Calculated properties

Task: estimate the DFT (r2SCAN) result for W2RhPt3 (Cm).
Answer: net magnetization 0.00 μB per atom

Task: estimate the r2SCAN+rVV10 result for LiAsSe2 (P2_1/c).
Answer: net magnetization 0.00 μB per atom

Task: estimate the DFT (r2SCAN) result for NaPt2Si2 (sodium platinum silicide) (I4/mmm).
Answer: net magnetization 0.00 μB per atom

Q: What does DFT (r2SCAN) give for the Ag-Sn compound AgSn3 (Pmmm)?
A: The net magnetization is 0.00 μB per atom.

Q: What does DFT (r2SCAN) give for Sc2Ge2SeS4 (P-3m1)?
A: The net magnetization is 0.00 μB per atom.

Task: estimate the DFT (r2SCAN) result for Ta6O (Fddd).
Answer: net magnetization 0.00 μB per atom

Q: What does optB86b-vdW give for IrTe2 (P-3m1)?
A: The net magnetization is 0.00 μB per atom.

Task: estimate the r2SCANh result for Ca6CBi2 (Fm-3m).
Answer: net magnetization 0.00 μB per atom

Q: What does DFT (r2SCAN) give for ScOF (R-3m)?
A: The net magnetization is 0.00 μB per atom.

Q: What does DFT (r2SCAN) give for Be2Zn7As6 (beryllium zinc arsenide) (P-1)?
A: The net magnetization is 0.00 μB per atom.

Q: What does r2SCAN+D4 give for Li2I3 (lithium iodide) (C2/m)?
A: The net magnetization is 0.00 μB per atom.

Task: estimate the DFT (r2SCAN) result for LaOs2B2 (lanthanum osmium boride) (Fddd).
Answer: net magnetization 0.00 μB per atom

Q: What does DFT (r2SCAN) give for CuScSe2 (copper scandium selenide) (C2/m)?
A: The net magnetization is 0.00 μB per atom.

Task: estimate the r2SCAN+rVV10 result for Te3Se (C2/m).
Answer: net magnetization 0.00 μB per atom

Q: What does r2SCAN+U give for Ni5O4(SO4) (R-3m)?
A: The net magnetization is 0.00 μB per atom.

Task: estimate the DFT (r2SCAN) result for TaMo3O8 (tantalum molybdenum oxide) (P1) (remark: the magnetic order is undecided).
Answer: net magnetization 0.00 μB per atom